r²SCAN predicts that CrNi6Sb in P4/mmm, No. 123 has a magnetic moment per atom of 0.36 Bohr magnetons per atom.
r2SCAN+U gives NaCu2AmF8 in I422 a magnetic moment per atom of 0.33 Bohr magnetons per atom.
r2SCAN+U predicts that Co2Pd2O7 in Fd-3m, No. 227 has a magnetic moment per atom of 0.36 Bohr magnetons per atom.
r2SCAN+rVV10 gives CrVSe4 in P2/m, No. 10 a magnetic moment per atom of 0.00 Bohr magnetons per atom.